Computed values

HSE06+D3(BJ) gives SSe3TaW [P-3m1] an elastic tensor component C33 of 93.23 GPa, an elastic tensor component C44 of 20.54 GPa and a Poisson's ratio from the Hill-averaged bulk and shear moduli of 0.239.

HSEsol gives BiS3Y4 [I4/mmm] an elastic tensor component C33 of 235.0 GPa, an elastic tensor component C44 of 27.14 GPa, a Poisson's ratio from the Hill-averaged bulk and shear moduli of 0.282, a v_L (polycrystal) of 5.017 km/s, a polycrystalline transverse sound velocity of 2.766 km/s and a Debye characteristic temperature from elastic data of 322.4 K.

DFT-PBEsol predicts that WNi3 [P63/mmc] has an elastic tensor component C33 of 477.4 GPa, an elastic tensor component C44 of 83.68 GPa, a Poisson's ratio from the Hill-averaged bulk and shear moduli of 0.326, a v_L (polycrystal) of 5.601 km/s, a polycrystalline transverse sound velocity of 2.845 km/s and a Debye characteristic temperature from elastic data of 420.1 K.

DFT (r2SCAN) predicts that K2TeO2F4 [I4/m] has an elastic tensor component C33 of 36.38 GPa, an elastic tensor component C44 of 7.49 GPa, a Poisson's ratio from the Hill-averaged bulk and shear moduli of 0.312, a v_L (polycrystal) of 2.981 km/s, a polycrystalline transverse sound velocity of 1.559 km/s and a Debye characteristic temperature from elastic data of 202.2 K.